DFT results

LDA gives tetragonal (P42/nmc) HfO2 with Y on 6.25% of the cation sites and Nb on 6.25% of the cation sites (clamped to the polar phase's (001) plane at -2% biaxial strain, in its own lowest orientation, one quasi-random Hf28Y2Nb2O64 cell) (remark: not checked against measurements; the tetragonal cell is distorted, and is tetragonal only on average) a ⟨ε∞⟩ of 5.21. LDA gives Ba-doped, O-deficient tetragonal Hf0.5Zr0.5O2 (P42/nmc) with Ba on 3.12% of cation sites and compensating vacancies on 1.56% of O sites (εxx = εyy = +1% referred to the polar phase's (111) plane, this phase's own lowest-energy orientation, one SQS realization, Zr16Hf15BaO63) (remark: not checked against measurements; the tetragonal cell is distorted, and is tetragonal only on average) a ⟨ε∞⟩ of 5.35. HSE06 predicts that tetragonal (P42/nmc) Hf0.5Zr0.5O2 doped with Y on 6.25% of the cation sites, with compensating vacancies on 1.56% and uncompensated vacancies on 1.56% of the O sites (fully relaxed, single Hf15Zr15Y2O62 SQS) (remark: not checked against measurements) has a ⟨ε∞⟩ of 4.69. PBEsol gives t-phase ZrO2 (space group P42/nmc) with 3.12 cation% Ba and 6.25 cation% Ta (fully relaxed, single Zr29Ta2BaO64 SQS) (remark: not checked against measurements; the tetragonal cell is distorted, and is tetragonal only on average) a ⟨ε∞⟩ of 5.58. PBEsol gives t-phase Hf0.5Zr0.5O2 (space group P42/nmc) with 12.5 cation% Gd and 12.5 cation% Nb (fully relaxed, single Hf12Zr12Gd4Nb4O64 SQS) (remark: not checked against measurements) a ⟨ε∞⟩ of 5.43. PBEsol gives tetragonal (P42/nmc) ZrO2 with Y on 6.25% of the cation sites and compensating vacancies on 1.56% of the O sites (stress-free, one quasi-random Zr30Y2O63 cell) a ⟨ε∞⟩ of 5.51. PBEsol gives Bi-doped monoclinic ZrO2 (P21/c) with Bi on 6.25% of cation sites and charge-compensating vacancies on 1.56% of O sites (fully relaxed, single Zr30Bi2O63 SQS) (remark: not checked against measurements) a ⟨ε∞⟩ of 5.43. r2SCAN predicts that Ni-doped, O-deficient tetragonal HfO2 (P42/nmc) with Ni on 9.38% of cation sites and compensating vacancies on 4.69% of O sites (fully relaxed, single Hf29Ni3O61 SQS) (remark: not checked against measurements; the tetragonal cell is distorted, and is tetragonal only on average) has a ⟨ε∞⟩ of 4.71. HSE06 predicts that P21/c ZrO2 with 6.25% of the cations replaced by Al and 3.12% by W (fully relaxed, single Zr29Al2WO64 SQS) (remark: not checked against measurements) has a ⟨ε∞⟩ of 4.49. LDA predicts that Ti-doped tetragonal ZrO2 (P42/nmc) with 12.5% of the cation sites substituted (εxx = εyy = -2% referred to the polar phase's (111) plane, this phase's own lowest-energy orientation, one SQS realization, Zr28Ti4O64) (remark: not checked against measurements; the tetragonal cell is distorted, and is tetragonal only on average) has a ⟨ε∞⟩ of 5.72. HSE06 gives P42/nmc-phase ZrO2 with 6.25% Gd and 3.12% Si cation substitution, compensated by vacancies on 1.56% of the O sites (fully relaxed, single Zr29Gd2SiO63 SQS) (remark: not checked against measurements) a ⟨ε∞⟩ of 4.63. r2SCAN predicts that Yb-doped monoclinic HfO2 (P21/c) with Yb on 12.5% of cation sites and charge-compensating vacancies on 3.12% of O sites (fully relaxed, single Hf28Yb4O62 SQS) (remark: not checked against measurements) has a ⟨ε∞⟩ of 4.41. r2SCAN gives La-doped, O-deficient tetragonal Hf0.5Zr0.5O2 (P42/nmc) with La on 6.25% of cation sites and compensating vacancies on 1.56% of O sites (εxx = εyy = -1% referred to the polar phase's (111) plane, this phase's own lowest-energy orientation, one SQS realization, Hf15Zr15La2O63) (remark: not checked against measurements; the tetragonal cell is distorted, and is tetragonal only on average) a ⟨ε∞⟩ of 4.81. LDA predicts that P42/nmc ZrO2 containing 12.5 cation% Nb and compensating cation vacancies on 3.12% of the cation sites (fully relaxed, single Zr27Nb4O64 SQS) (remark: not checked against measurements) has a ⟨ε∞⟩ of 5.72. LDA gives Ce-doped tetragonal Hf0.5Zr0.5O2 (P42/nmc) with 3.12% of the cation sites substituted (fully relaxed, single Zr16Hf15CeO64 SQS) (remark: not checked against measurements) a ⟨ε∞⟩ of 5.50. r2SCAN predicts that Ca-doped, O-deficient tetragonal Hf0.5Zr0.5O2 (P42/nmc) with Ca on 3.12% of cation sites and compensating vacancies on 1.56% of O sites (εxx = εyy = -2% referred to the polar phase's (111) plane, this phase's own lowest-energy orientation, one SQS realization, Zr16Hf15CaO63) (remark: not checked against measurements; the tetragonal cell is distorted, and is tetragonal only on average) has a ⟨ε∞⟩ of 4.83. PBEsol predicts that Ga-doped monoclinic Hf0.5Zr0.5O2 (P21/c) with Ga on 12.5% of cation sites and charge-compensating vacancies on 3.12% of O sites (fully relaxed, single Hf14Zr14Ga4O62 SQS) (remark: not checked against measurements) has a ⟨ε∞⟩ of 4.99. r2SCAN gives t-phase (P42/nmc) Hf0.5Zr0.5O2 with an uncompensated O-vacancy concentration of 4.69% of O sites (fully relaxed, single Hf16Zr16O61 SQS) (remark: not checked against measurements) a ⟨ε∞⟩ of 5.58. LDA gives Ca,Nb-codoped polar orthorhombic ZrO2 (Pca2₁) with 3.12% Ca and 6.25% Nb on the cation sites (fully relaxed, single Zr29Nb2CaO64 SQS) (remark: not checked against measurements) a ⟨ε∞⟩ of 5.57. LDA gives tetragonal (P42/nmc) ZrO2 (clamped to the polar phase's (001) plane at -2% biaxial strain, in its own lowest orientation) (remark: not checked against measurements) a ⟨ε∞⟩ of 5.61. r²SCAN+rVV10 gives monoclinic (P21/c) Hf0.5Zr0.5O2 with C on 12.5% of the cation sites (stress-free, one quasi-random Hf14Zr14C4O64 cell) (remark: not checked against measurements) a ⟨ε∞⟩ of 4.38. r2SCAN gives tetragonal (P42/nmc) Hf0.5Zr0.5O2 with Al on 6.25% of the cation sites, Si on 3.12% of the cation sites and compensating vacancies on 1.56% of the O sites (stress-free, one quasi-random Zr15Hf14Al2SiO63 cell) (remark: not checked against measurements; the tetragonal cell is distorted, and is tetragonal only on average) a ⟨ε∞⟩ of 4.69. r2SCAN predicts that P42/nmc-phase HfO2 with 12.5% Gd and 6.25% Si cation substitution, compensated by vacancies on 3.12% of the O sites (fully relaxed, single Hf26Gd4Si2O62 SQS) (remark: not checked against measurements; the tetragonal cell is distorted, and is tetragonal only on average) has a ⟨ε∞⟩ of 4.51. r²SCAN+rVV10 gives W-substituted orthorhombic Pca2_1 HfO2 (W on 6.25% of cation sites) compensated by vacancies on 3.12% of cation sites (fully relaxed, single Hf29W2O64 SQS) (remark: not checked against measurements) a ⟨ε∞⟩ of 4.85.